## SnBr4 (P21/c)
r²SCAN+rVV10 results
total magnetic moment per atom: 0.00 Bohr magnetons per atom

## Cu2O, doped with 10^18 cm⁻³ Li, grown at 1100 °C with anion share 0 and 10^−2 bar of hydrogen, annealed at 400 °C
VASP (PBEsol) results
remark: hydrogen from H2 or its compound with the anion, whichever gives it the lower chemical potential
acceptor ionisation energy: 0.145 eV
log₁₀ of the solubility C_sol in cm⁻³: 21.45

## PdP3 (Im-3)
r2SCAN results
density: 4.84 g cm⁻³
decomposition energy ΔEd (compound minus competing phases): 81 meV/atom
cohesive energy of the solid: 3.86 eV/atom
electronic density of states at the Fermi level N(EF): 0.48 per eV per atom
experiment: density 5.787 g/cm³ (x-ray)

## L10 PtZn (P4/mmm), neutral Zn-site vacancy
r2SCAN results
vacancy-induced change in total magnetic moment: 0.00 Bohr magnetons